Calculated properties

PET-OMat-S (machine-learned potential) run on ordered ZrTe0.5Se0.5 (No. 2) finished: shear modulus (Hill average) = 57.63 GPa, Young's modulus (Hill average) = 144.4 GPa, highest zone-centre vibration of the computed cell = 219.2 cm⁻¹, energy relative to the Pmc21 order = -17.98 meV/atom, Poisson's ratio (Hill average) = 0.253, longitudinal speed of sound in a polycrystal = 4.915 km/s
rVV10 run on C11H7AuIN (No. 2), under 8 GPa finished: lowest optical phonon at the zone centre (negative if imaginary) = 28.17 cm⁻¹
LDA run on CaCu2SiSe3Te (Ama2) (remark: doubtful: it includes the strain energy of another functional's geometry) finished: energy of formation = -0.59 eV per atom
HSE run on LaCoAuGa2 (No. 129) finished: energy of formation = -0.40 eV per atom